Relaxed structures from a DFT study of the reaction GaMe3 → GaMe2* + Me* (dissociative adsorption) on bare monoclinic ZrO2(-111)

They can include metastable forms, forms that only their symmetry keeps from distorting, and reference structures, such as a clean host or a free molecule. Many lattices were held, and may come from another functional. Learned potentials proposed many of the starting structures, and made any amorphous part.

A slab (3 C, 1 Ga, 9 H, 72 O and 36 Zr atoms), relaxed in r2SCAN+rVV10 with the first 36 atoms held:
121
Lattice="11.9703 0 0 -4.9808 11.1149 0 0 0 25" pbc="T T F"
O 8.003 3.232 6
O 2.352 6.937 6
O -3.298 10.642 6
O 10.682 0.442 6.446
O 5.031 4.147 6.446
O -0.619 7.852 6.446
O 4.436 0.532 6.537
O -1.214 4.237 6.537
O 5.106 7.942 6.537
O 8.232 0.659 6.927
Zr 9.528 2.347 6.899
O 2.582 4.364 6.927
Zr 3.877 6.052 6.899
O -3.069 8.069 6.927
Zr -1.773 9.757 6.899
O 1.8 2.027 7.142
O 8.12 5.732 7.142
O 2.47 9.437 7.142
Zr 3.832 2.599 7.155
Zr -1.819 6.304 7.155
Zr 4.501 10.009 7.155
Zr 6.307 0.128 7.431
Zr 0.589 0.353 7.428
Zr 0.657 3.833 7.431
Zr 6.909 4.058 7.428
Zr 6.976 7.538 7.431
Zr 1.258 7.763 7.428
O 5.876 2.143 7.948
O 0.226 5.848 7.948
O 6.546 9.553 7.948
O -0.562 2.257 8.149
O 5.758 5.962 8.149
O 0.108 9.667 8.149
O 8.593 3.098 8.498
O 2.943 6.803 8.498
O -2.708 10.508 8.498
O 3.771 2.941 9.138
O -1.878 6.652 9.14
O 4.443 10.361 9.141
O 6.691 0.215 9.519
O 1.039 3.919 9.511
O 7.361 7.622 9.515
O 0.243 0.299 9.739
O 6.562 4.005 9.736
O 0.913 7.716 9.74
Zr 6.211 9.478 10.049
Zr 5.547 2.069 10.053
Zr -0.111 5.773 10.05
O 4.257 0.469 10.24
O -1.4 4.176 10.215
O 4.924 7.88 10.214
Zr -0.275 2.29 10.288
Zr 6.043 5.993 10.292
Zr 0.384 9.705 10.318
Zr 8.614 3.6 10.526
Zr 2.966 7.306 10.505
Zr -2.683 11.008 10.522
O 9.742 1.721 10.599
O 4.082 5.432 10.584
O -1.574 9.127 10.585
Zr 8.451 0.136 10.762
Zr 2.796 3.835 10.752
Zr -2.854 7.528 10.76
O 1.782 1.884 11.073
O 8.097 5.587 11.076
O 2.451 9.303 11.077
O 7.299 1.978 11.312
O 1.645 5.689 11.294
O -4.003 9.386 11.304
O 4.572 2.983 11.647
O -1.079 6.659 11.668
O 5.235 10.352 11.667
O -0.251 2.801 12.305
O 6.053 6.466 12.323
O 0.375 10.113 12.359
O 3.247 7.35 12.648
O 8.881 3.624 12.676
O -2.378 11.036 12.681
O 2.462 3.765 12.845
O 8.111 0.041 12.861
O -3.198 7.441 12.857
Zr 2.137 9.207 13.313
Zr 1.423 1.84 13.369
Zr 7.679 2.045 13.421
Zr 7.751 5.526 13.391
Zr 2.031 5.769 13.382
Zr -3.614 9.453 13.382
Zr 4.504 3.301 13.629
Zr 5.19 10.701 13.649
O 0.233 0.151 13.651
O 6.541 3.84 13.722
Zr -1.138 6.997 13.655
O 0.905 7.569 13.707
O 5.709 1.491 13.76
Zr -1.189 3.543 13.909
O 0.109 5.231 13.871
Zr 5.135 7.241 13.923
O 6.437 8.932 13.895
Zr -0.567 10.977 13.968
O 9.61 1.635 14.226
O 3.296 1.781 14.32
O 3.9 5.374 14.272
O -1.74 9.024 14.267
O -2.339 5.445 14.36
O 3.984 9.144 14.352
O 0.34 2.663 14.803
O 6.662 6.363 14.817
O 1.114 10.099 14.805
H 8.101 1.076 16.001
H 6.676 2.16 16.144
H -1.714 10.628 16.141
C 7.194 1.296 16.58
Ga 1.052 10.79 16.64
C 4.018 0.102 16.695
H 3.725 1.151 16.655
H 2.543 8.903 17.527
H 7.551 1.61 17.566
H 0.843 8.405 17.556
H -1.139 10.872 17.722
C 1.525 9.238 17.751
H 1.478 9.466 18.819

A slab (3 C, 1 Ga, 9 H, 72 O and 36 Zr atoms), relaxed in r2SCAN+rVV10 with the first 36 atoms held:
121
Lattice="11.9703 0 0 -4.9808 11.1149 0 0 0 25" pbc="T T F"
O 8.003 3.232 6
O 2.352 6.937 6
O -3.298 10.642 6
O 10.682 0.442 6.446
O 5.031 4.147 6.446
O -0.619 7.852 6.446
O 4.436 0.532 6.537
O -1.214 4.237 6.537
O 5.106 7.942 6.537
O 8.232 0.659 6.927
Zr 9.528 2.347 6.899
O 2.582 4.364 6.927
Zr 3.877 6.052 6.899
O -3.069 8.069 6.927
Zr -1.773 9.757 6.899
O 1.8 2.027 7.142
O 8.12 5.732 7.142
O 2.47 9.437 7.142
Zr 3.832 2.599 7.155
Zr -1.819 6.304 7.155
Zr 4.501 10.009 7.155
Zr 6.307 0.128 7.431
Zr 0.589 0.353 7.428
Zr 0.657 3.833 7.431
Zr 6.909 4.058 7.428
Zr 6.976 7.538 7.431
Zr 1.258 7.763 7.428
O 5.876 2.143 7.948
O 0.226 5.848 7.948
O 6.546 9.553 7.948
O -0.562 2.257 8.149
O 5.758 5.962 8.149
O 0.108 9.667 8.149
O 8.593 3.098 8.498
O 2.943 6.803 8.498
O -2.708 10.508 8.498
O 3.767 2.932 9.143
O -1.882 6.643 9.139
O 4.453 10.363 9.136
O 6.682 0.222 9.517
O 1.044 3.918 9.517
O 7.36 7.625 9.517
O 0.244 0.298 9.745
O 6.557 4.003 9.732
O 0.906 7.708 9.742
Zr 5.539 2.069 10.05
Zr -0.111 5.777 10.051
Zr 6.214 9.478 10.054
O -1.396 4.172 10.217
O 4.929 7.875 10.217
O 4.257 0.464 10.273
Zr -0.27 2.288 10.292
Zr 6.042 5.989 10.292
Zr 0.375 9.704 10.329
Zr 8.619 3.605 10.516
Zr 2.971 7.296 10.495
Zr -2.684 11.001 10.539
O 9.744 1.722 10.596
O 4.08 5.425 10.585
O -1.588 9.125 10.573
Zr 8.456 0.139 10.738
Zr 2.795 3.827 10.765
Zr -2.858 7.53 10.759
O 2.466 9.302 11.018
O 1.785 1.877 11.086
O 8.088 5.583 11.067
O 7.296 1.982 11.297
O 1.652 5.695 11.301
O -4.008 9.392 11.318
O 4.578 2.972 11.663
O -1.095 6.653 11.662
O 5.23 10.349 11.669
O -0.254 2.781 12.313
O 6.035 6.434 12.333
O 0.369 10.012 12.369
O 8.892 3.632 12.66
O 3.262 7.39 12.664
O -2.403 11.035 12.735
O 8.112 0.03 12.824
O 2.453 3.763 12.85
O -3.242 7.424 12.839
Zr 2.081 9.191 13.209
Zr 1.425 1.828 13.384
Zr 7.672 2.04 13.377
Zr 7.764 5.511 13.37
Zr 2.024 5.768 13.386
Zr -3.625 9.444 13.4
Zr 4.511 3.308 13.645
O 0.202 0.144 13.678
O 6.552 3.844 13.703
Zr -1.155 6.999 13.65
O 0.898 7.547 13.7
Zr 5.171 10.722 13.651
O 5.748 1.51 13.884
Zr -1.185 3.544 13.91
O 0.116 5.211 13.878
Zr 5.148 7.208 13.944
O 6.36 8.931 13.872
Zr -0.582 11.015 14.115
O 9.561 1.639 14.239
O -1.765 8.945 14.218
O 3.299 1.814 14.333
O 3.9 5.369 14.274
O -2.343 5.438 14.361
O 3.888 9.23 14.529
O 0.321 2.643 14.815
O 6.67 6.353 14.821
O 1.257 10.089 14.824
Ga 2.612 9.754 16.13
H 2.011 7.27 16.245
C -1.106 10.858 16.303
H 7.635 1.168 16.432
H -2.174 11.021 16.506
H -0.817 9.892 16.728
H 4.42 0.539 16.834
H 9.246 0.537 16.815
C 8.175 0.341 16.905
C 2.367 8.005 16.974
H 3.295 7.633 17.416
H 1.618 8.06 17.769
H 7.921 0.354 17.968

A slab (3 C, 1 Ga, 9 H, 72 O and 36 Zr atoms), relaxed in r2SCAN+rVV10 with the first 36 atoms held:
121
Lattice="11.9703 0 0 -4.9808 11.1149 0 0 0 25" pbc="T T F"
O 8.003 3.232 6
O 2.352 6.937 6
O -3.298 10.642 6
O 10.682 0.442 6.446
O 5.031 4.147 6.446
O -0.619 7.852 6.446
O 4.436 0.532 6.537
O -1.214 4.237 6.537
O 5.106 7.942 6.537
O 8.232 0.659 6.927
Zr 9.528 2.347 6.899
O 2.582 4.364 6.927
Zr 3.877 6.052 6.899
O -3.069 8.069 6.927
Zr -1.773 9.757 6.899
O 1.8 2.027 7.142
O 8.12 5.732 7.142
O 2.47 9.437 7.142
Zr 3.832 2.599 7.155
Zr -1.819 6.304 7.155
Zr 4.501 10.009 7.155
Zr 6.307 0.128 7.431
Zr 0.589 0.353 7.428
Zr 0.657 3.833 7.431
Zr 6.909 4.058 7.428
Zr 6.976 7.538 7.431
Zr 1.258 7.763 7.428
O 5.876 2.143 7.948
O 0.226 5.848 7.948
O 6.546 9.553 7.948
O -0.562 2.257 8.149
O 5.758 5.962 8.149
O 0.108 9.667 8.149
O 8.593 3.098 8.498
O 2.943 6.803 8.498
O -2.708 10.508 8.498
O 3.778 2.953 9.138
O -1.874 6.665 9.141
O 4.446 10.365 9.14
O 6.694 0.217 9.515
O 1.041 3.921 9.511
O 7.366 7.626 9.515
O 0.242 0.301 9.739
O 6.563 4.006 9.738
O 0.91 7.718 9.742
Zr 6.212 9.478 10.05
Zr 5.546 2.069 10.05
Zr -0.114 5.78 10.057
O 4.249 0.473 10.203
O -1.402 4.176 10.196
O 4.922 7.881 10.198
Zr -0.276 2.295 10.287
Zr 6.046 5.998 10.291
Zr 0.383 9.712 10.316
Zr 8.618 3.607 10.522
Zr 2.968 7.306 10.505
Zr -2.682 11.018 10.518
O 9.741 1.722 10.605
O 4.091 5.428 10.598
O -1.565 9.135 10.613
Zr 2.799 3.832 10.75
Zr 8.455 0.134 10.754
Zr -2.845 7.527 10.77
O 1.777 1.892 11.066
O 8.098 5.592 11.071
O 2.449 9.302 11.069
O 7.296 1.976 11.303
O 1.652 5.686 11.284
O -4 9.39 11.301
O 4.57 2.946 11.666
O -1.096 6.635 11.681
O 5.232 10.346 11.672
O -0.254 2.817 12.306
O 6.067 6.503 12.313
O 0.415 10.229 12.343
O 3.268 7.355 12.645
O 8.901 3.633 12.661
O -2.386 11.069 12.676
O 2.461 3.768 12.841
O 8.117 0.045 12.856
O -3.2 7.447 12.869
Zr 2.142 9.216 13.297
Zr 1.424 1.852 13.363
Zr 7.68 2.054 13.387
Zr 7.76 5.538 13.379
Zr 2.032 5.768 13.363
Zr -3.619 9.472 13.365
O 0.219 0.167 13.634
Zr 4.513 3.316 13.645
O 0.898 7.577 13.563
O 6.542 3.86 13.657
Zr -1.137 7.008 13.69
Zr 5.18 10.71 13.658
O 5.763 1.516 13.939
Zr -1.19 3.557 13.916
O 0.124 5.241 13.904
Zr 5.142 7.252 13.919
O 6.435 8.948 13.912
Zr -0.568 10.988 13.972
O -1.729 9.059 14.189
O 9.553 1.654 14.275
O 3.305 1.79 14.316
O 3.906 5.371 14.265
O -2.339 5.437 14.359
O 3.977 9.149 14.351
O 0.333 2.659 14.803
O 6.662 6.358 14.812
O 1.058 9.994 14.814
H 0.268 7.063 15.971
H -2.079 10.946 16.061
H -1.392 7.696 16.29
C -0.34 7.723 16.604
Ga 0.369 9.593 16.606
C -1.143 10.997 16.639
H 4.133 0.934 16.699
H -0.312 7.269 17.6
H 2.736 9.487 17.562
H -1.48 10.731 17.65
H 7.103 0.027 17.665
C 1.853 10.09 17.797
H 1.611 9.932 18.851

A slab (3 C, 1 Ga, 9 H, 72 O and 36 Zr atoms), relaxed in r2SCAN+rVV10 with the first 36 atoms held:
121
Lattice="11.9703 0 0 -4.9808 11.1149 0 0 0 25" pbc="T T F"
O 8.003 3.232 6
O 2.352 6.937 6
O -3.298 10.642 6
O 10.682 0.442 6.446
O 5.031 4.147 6.446
O -0.619 7.852 6.446
O 4.436 0.532 6.537
O -1.214 4.237 6.537
O 5.106 7.942 6.537
O 8.232 0.659 6.927
Zr 9.528 2.347 6.899
O 2.582 4.364 6.927
Zr 3.877 6.052 6.899
O -3.069 8.069 6.927
Zr -1.773 9.757 6.899
O 1.8 2.027 7.142
O 8.12 5.732 7.142
O 2.47 9.437 7.142
Zr 3.832 2.599 7.155
Zr -1.819 6.304 7.155
Zr 4.501 10.009 7.155
Zr 6.307 0.128 7.431
Zr 0.589 0.353 7.428
Zr 0.657 3.833 7.431
Zr 6.909 4.058 7.428
Zr 6.976 7.538 7.431
Zr 1.258 7.763 7.428
O 5.876 2.143 7.948
O 0.226 5.848 7.948
O 6.546 9.553 7.948
O -0.562 2.257 8.149
O 5.758 5.962 8.149
O 0.108 9.667 8.149
O 8.593 3.098 8.498
O 2.943 6.803 8.498
O -2.708 10.508 8.498
O 3.778 2.953 9.138
O -1.874 6.665 9.141
O 4.446 10.366 9.139
O 6.693 0.217 9.515
O 1.042 3.921 9.51
O 7.366 7.626 9.515
O 0.242 0.301 9.738
O 6.563 4.006 9.737
O 0.91 7.719 9.742
Zr 5.546 2.07 10.05
Zr -0.114 5.78 10.056
Zr 6.212 9.478 10.05
O 4.249 0.473 10.204
O -1.401 4.176 10.195
O 4.922 7.882 10.198
Zr -0.275 2.295 10.287
Zr 6.046 5.998 10.291
Zr 0.383 9.713 10.316
Zr 8.618 3.608 10.522
Zr 2.968 7.306 10.505
Zr -2.682 11.018 10.519
O 9.742 1.722 10.604
O 4.09 5.428 10.598
O -1.565 9.135 10.614
Zr 8.455 0.135 10.754
Zr 2.799 3.832 10.75
Zr -2.846 7.527 10.769
O 1.777 1.891 11.067
O 8.099 5.593 11.071
O 2.449 9.303 11.069
O 7.297 1.976 11.303
O 1.652 5.686 11.285
O -4 9.39 11.302
O 4.57 2.946 11.667
O -1.097 6.633 11.681
O 5.233 10.347 11.671
O -0.253 2.818 12.306
O 6.067 6.503 12.312
O 0.415 10.229 12.344
O 3.267 7.356 12.645
O 8.901 3.634 12.66
O -2.386 11.068 12.677
O 2.461 3.768 12.842
O 8.117 0.045 12.855
O -3.2 7.448 12.869
Zr 2.142 9.217 13.296
Zr 1.424 1.852 13.364
Zr 7.68 2.054 13.386
Zr 7.76 5.539 13.379
Zr 2.031 5.769 13.365
Zr -3.618 9.472 13.367
O 0.219 0.167 13.638
Zr 4.513 3.316 13.646
O 0.897 7.577 13.561
O 6.543 3.86 13.656
Zr -1.137 7.009 13.688
Zr 5.181 10.71 13.658
O 5.763 1.517 13.94
Zr -1.19 3.558 13.915
O 0.124 5.242 13.906
Zr 5.142 7.253 13.918
O 6.435 8.948 13.907
Zr -0.565 10.987 13.974
O -1.729 9.058 14.195
O 9.553 1.654 14.273
O 3.305 1.79 14.317
O 3.904 5.372 14.265
O -2.34 5.438 14.358
O 3.978 9.15 14.35
O 0.331 2.659 14.803
O 6.66 6.359 14.81
O 1.06 9.995 14.814
H 0.275 7.086 15.973
H -2.062 10.968 16.068
H -1.379 7.705 16.334
C -0.321 7.738 16.625
Ga 0.383 9.609 16.615
C -1.124 11.013 16.643
H 4.159 0.948 16.699
H 7.156 0.03 17.625
H -0.263 7.28 17.618
H 2.74 9.469 17.587
H -1.461 10.752 17.655
C 1.875 10.107 17.794
H 1.623 9.995 18.852

A slab (3 C, 1 Ga, 9 H, 72 O and 36 Zr atoms), relaxed in r2SCAN+rVV10 with the first 36 atoms held:
121
Lattice="11.9703 0 0 -4.9808 11.1149 0 0 0 25" pbc="T T F"
O 8.003 3.232 6
O 2.352 6.937 6
O -3.298 10.642 6
O 10.682 0.442 6.446
O 5.031 4.147 6.446
O -0.619 7.852 6.446
O 4.436 0.532 6.537
O -1.214 4.237 6.537
O 5.106 7.942 6.537
O 8.232 0.659 6.927
Zr 9.528 2.347 6.899
O 2.582 4.364 6.927
Zr 3.877 6.052 6.899
O -3.069 8.069 6.927
Zr -1.773 9.757 6.899
O 1.8 2.027 7.142
O 8.12 5.732 7.142
O 2.47 9.437 7.142
Zr 3.832 2.599 7.155
Zr -1.819 6.304 7.155
Zr 4.501 10.009 7.155
Zr 6.307 0.128 7.431
Zr 0.589 0.353 7.428
Zr 0.657 3.833 7.431
Zr 6.909 4.058 7.428
Zr 6.976 7.538 7.431
Zr 1.258 7.763 7.428
O 5.876 2.143 7.948
O 0.226 5.848 7.948
O 6.546 9.553 7.948
O -0.562 2.257 8.149
O 5.758 5.962 8.149
O 0.108 9.667 8.149
O 8.593 3.098 8.498
O 2.943 6.803 8.498
O -2.708 10.508 8.498
O 3.771 2.939 9.137
O -1.879 6.651 9.14
O 4.443 10.361 9.14
O 6.691 0.214 9.518
O 1.039 3.918 9.509
O 7.363 7.622 9.515
O 0.243 0.299 9.737
O 6.563 4.005 9.735
O 0.913 7.716 9.739
Zr 5.547 2.068 10.054
Zr -0.112 5.773 10.051
Zr 6.211 9.478 10.051
O 4.258 0.468 10.245
O -1.4 4.176 10.218
O 4.926 7.88 10.215
Zr -0.275 2.29 10.288
Zr 6.044 5.993 10.293
Zr 0.384 9.703 10.316
Zr 8.614 3.599 10.527
Zr 2.967 7.304 10.504
Zr -2.684 11.008 10.521
O 9.741 1.721 10.595
O 4.082 5.432 10.58
O -1.576 9.127 10.581
Zr 8.452 0.137 10.761
Zr 2.796 3.835 10.75
Zr -2.853 7.528 10.762
O 1.781 1.883 11.072
O 8.099 5.585 11.078
O 2.453 9.302 11.076
O 7.299 1.977 11.311
O 1.646 5.688 11.293
O -4.003 9.387 11.307
O 4.572 2.987 11.644
O -1.077 6.663 11.668
O 5.235 10.355 11.666
O -0.255 2.792 12.307
O 6.052 6.459 12.324
O 0.371 10.096 12.359
O 3.247 7.347 12.647
O 8.879 3.619 12.679
O -2.379 11.038 12.682
O 2.46 3.761 12.843
O 8.111 0.039 12.861
O -3.196 7.442 12.859
Zr 2.14 9.202 13.31
Zr 1.421 1.84 13.368
Zr 7.675 2.042 13.426
Zr 7.75 5.522 13.391
Zr 2.031 5.766 13.382
Zr -3.613 9.454 13.387
Zr 4.503 3.296 13.627
Zr 5.189 10.7 13.65
O 0.232 0.151 13.655
O 5.7 1.482 13.731
O 6.54 3.836 13.73
Zr -1.137 6.995 13.656
O 0.908 7.564 13.718
Zr -1.191 3.54 13.91
O 0.107 5.226 13.862
Zr 5.135 7.238 13.925
O 6.435 8.929 13.886
Zr -0.568 10.964 13.964
O 9.608 1.63 14.233
O 3.295 1.784 14.329
O 3.9 5.371 14.27
O -1.737 9.03 14.27
O -2.338 5.442 14.357
O 3.984 9.142 14.352
O 0.34 2.662 14.805
O 6.664 6.362 14.817
O 1.123 10.099 14.8
H 7.977 1.182 15.91
H 3.312 0.447 16.101
H 6.514 2.207 16.134
C 7.087 1.363 16.533
Ga 1.047 10.786 16.635
C -0.992 10.975 16.739
H -1.43 9.984 16.886
H 7.486 1.676 17.502
H 2.758 9.116 17.539
H 1.137 8.402 17.585
H 3.903 0.398 17.692
C 1.706 9.319 17.765
H 1.634 9.554 18.831

A slab (3 C, 1 Ga, 9 H, 72 O and 36 Zr atoms), relaxed in r2SCAN+rVV10 with the first 36 atoms held:
121
Lattice="11.9703 0 0 -4.9808 11.1149 0 0 0 25" pbc="T T F"
O 8.003 3.232 6
O 2.352 6.937 6
O -3.298 10.642 6
O 10.682 0.442 6.446
O 5.032 4.147 6.446
O -0.619 7.852 6.446
O 4.436 0.532 6.537
O -1.214 4.237 6.537
O 5.106 7.942 6.537
O 8.232 0.659 6.926
Zr 9.528 2.347 6.899
O 2.582 4.364 6.926
Zr 3.877 6.052 6.899
O -3.069 8.069 6.926
Zr -1.773 9.757 6.899
O 1.8 2.027 7.142
O 8.12 5.732 7.142
O 2.47 9.437 7.142
Zr 3.832 2.599 7.155
Zr -1.819 6.304 7.155
Zr 4.501 10.009 7.155
Zr 6.307 0.128 7.431
Zr 0.589 0.353 7.428
Zr 0.657 3.833 7.431
Zr 6.909 4.058 7.428
Zr 6.976 7.538 7.431
Zr 1.258 7.762 7.428
O 5.876 2.143 7.948
O 0.226 5.848 7.948
O 6.546 9.553 7.948
O -0.562 2.257 8.149
O 5.758 5.962 8.149
O 0.108 9.667 8.149
O 8.593 3.098 8.498
O 2.943 6.803 8.498
O -2.708 10.508 8.498
O 3.772 2.958 9.146
O -1.878 6.651 9.135
O 4.444 10.356 9.139
O 6.692 0.21 9.512
O 1.048 3.92 9.518
O 7.355 7.625 9.509
O 0.246 0.304 9.737
O 6.559 4.008 9.739
O 0.914 7.707 9.74
Zr 6.209 9.477 10.05
Zr 5.537 2.07 10.051
Zr -0.105 5.771 10.054
O 4.255 0.47 10.21
O -1.393 4.175 10.223
O 4.917 7.881 10.224
Zr -0.276 2.289 10.29
Zr 6.041 5.998 10.3
Zr 0.393 9.695 10.289
Zr 8.615 3.604 10.512
Zr 2.964 7.298 10.533
Zr -2.683 11.018 10.517
O 9.731 1.719 10.581
O 4.089 5.424 10.611
O -1.567 9.137 10.586
Zr -2.854 7.541 10.747
Zr 8.449 0.125 10.752
Zr 2.8 3.829 10.786
O 1.785 1.897 11.088
O 8.098 5.596 11.068
O 2.453 9.289 11.078
O 7.296 1.979 11.292
O 1.647 5.68 11.321
O -4.008 9.385 11.297
O -1.094 6.679 11.641
O 4.564 2.932 11.684
O 5.246 10.37 11.667
O -0.282 2.719 12.316
O 6.066 6.508 12.322
O 0.406 10.173 12.315
O 8.904 3.631 12.65
O -2.403 11.034 12.646
O 3.237 7.33 12.707
O 8.107 0.051 12.845
O 2.477 3.758 12.907
O -3.183 7.459 12.854
Zr 1.427 1.832 13.384
Zr 7.684 2.054 13.372
Zr 7.754 5.534 13.362
Zr 2.003 5.771 13.43
Zr 2.102 9.24 13.373
Zr -3.608 9.475 13.378
Zr -1.16 6.986 13.628
Zr 5.18 10.733 13.648
O 0.235 0.163 13.705
Zr 4.534 3.234 13.681
O 6.552 3.85 13.669
O 0.048 5.21 13.688
O 0.868 7.562 13.682
O 5.764 1.5 13.87
Zr -1.207 3.541 13.892
Zr 5.173 7.3 13.947
O 6.436 8.958 13.896
Zr -0.528 10.921 13.919
O 4.003 5.35 14.23
O 9.546 1.652 14.279
O -1.754 9.072 14.284
O 3.984 9.201 14.334
O 3.305 1.687 14.355
O -2.345 5.444 14.368
O 0.339 2.698 14.807
O 6.709 6.376 14.799
O 1.012 10.054 14.812
H 1.213 4.598 15.886
H 1.274 6.397 15.962
H 5.662 3.633 16.21
Ga 3.764 5.389 16.222
C 1.757 5.463 16.284
H 4.381 8.032 16.293
H 4.096 2.782 16.461
C 4.671 3.687 16.683
C 4.573 7.103 16.849
H 5.642 7.015 17.039
H 1.579 5.442 17.367
H 4.868 3.665 17.759
H 4.065 7.286 17.804

A slab (3 C, 1 Ga, 9 H, 72 O and 36 Zr atoms), relaxed in r2SCAN+rVV10 with the first 36 atoms held:
121
Lattice="11.9703 0 0 -4.9808 11.1149 0 0 0 25" pbc="T T F"
O 8.003 3.232 6
O 2.352 6.937 6
O -3.298 10.642 6
O 10.682 0.442 6.446
O 5.031 4.147 6.446
O -0.619 7.852 6.446
O 4.436 0.532 6.537
O -1.214 4.237 6.537
O 5.106 7.942 6.537
O 8.232 0.659 6.927
Zr 9.528 2.347 6.899
O 2.582 4.364 6.927
Zr 3.877 6.052 6.899
O -3.069 8.069 6.927
Zr -1.773 9.757 6.899
O 1.8 2.027 7.142
O 8.12 5.732 7.142
O 2.47 9.437 7.142
Zr 3.832 2.599 7.155
Zr -1.819 6.304 7.155
Zr 4.501 10.009 7.155
Zr 6.307 0.128 7.431
Zr 0.589 0.353 7.428
Zr 0.657 3.833 7.431
Zr 6.909 4.058 7.428
Zr 6.976 7.538 7.431
Zr 1.258 7.763 7.428
O 5.876 2.143 7.948
O 0.226 5.848 7.948
O 6.546 9.553 7.948
O -0.562 2.257 8.149
O 5.758 5.962 8.149
O 0.108 9.667 8.149
O 8.593 3.098 8.498
O 2.943 6.803 8.498
O -2.708 10.508 8.498
O 3.768 2.931 9.143
O -1.882 6.642 9.139
O 4.453 10.361 9.136
O 6.682 0.222 9.517
O 1.044 3.919 9.517
O 7.361 7.624 9.517
O 0.245 0.298 9.743
O 6.558 4.003 9.73
O 0.907 7.708 9.741
Zr 5.54 2.07 10.05
Zr -0.111 5.778 10.051
Zr 6.215 9.478 10.054
O -1.395 4.172 10.216
O 4.93 7.875 10.218
O 4.258 0.464 10.273
Zr -0.27 2.289 10.292
Zr 6.042 5.989 10.293
Zr 0.375 9.704 10.328
Zr 8.619 3.604 10.516
Zr 2.972 7.297 10.495
Zr -2.684 11.002 10.538
O 9.743 1.722 10.594
O 4.08 5.426 10.581
O -1.589 9.125 10.568
Zr 8.456 0.139 10.738
Zr 2.795 3.827 10.764
Zr -2.858 7.53 10.759
O 2.466 9.302 11.018
O 1.786 1.878 11.084
O 8.088 5.581 11.069
O 7.297 1.981 11.297
O 1.653 5.697 11.301
O -4.007 9.393 11.318
O 4.579 2.975 11.662
O -1.092 6.655 11.662
O 5.23 10.35 11.669
O -0.255 2.778 12.313
O 6.032 6.428 12.336
O 0.366 10.005 12.372
O 8.891 3.63 12.662
O 3.261 7.39 12.665
O -2.402 11.035 12.736
O 8.112 0.028 12.824
O 2.454 3.764 12.848
O -3.242 7.423 12.838
Zr 2.079 9.19 13.21
Zr 1.424 1.828 13.385
Zr 7.672 2.039 13.378
Zr 7.764 5.509 13.371
Zr 2.025 5.769 13.386
Zr -3.625 9.443 13.4
Zr 4.51 3.308 13.645
O 0.202 0.143 13.677
O 6.553 3.842 13.711
Zr -1.155 6.998 13.65
O 0.899 7.545 13.71
Zr 5.17 10.72 13.651
O 5.745 1.507 13.877
Zr -1.186 3.544 13.911
O 0.114 5.207 13.869
Zr 5.149 7.206 13.946
O 6.361 8.927 13.867
Zr -0.583 11.015 14.116
O 9.56 1.636 14.24
O -1.766 8.944 14.219
O 3.298 1.816 14.334
O 3.898 5.369 14.276
O -2.343 5.438 14.36
O 3.891 9.229 14.531
O 0.322 2.645 14.814
O 6.67 6.352 14.823
O 1.261 10.09 14.827
Ga 2.621 9.758 16.132
H 2.023 7.269 16.275
C -1.105 10.86 16.303
H 7.675 1.18 16.462
H -2.172 11.035 16.503
H -0.825 9.892 16.731
H 4.428 0.536 16.833
H 9.277 0.518 16.812
C 8.205 0.335 16.913
C 2.375 8.016 16.993
H 3.303 7.653 17.444
H 1.626 8.082 17.786
H 7.967 0.332 17.98
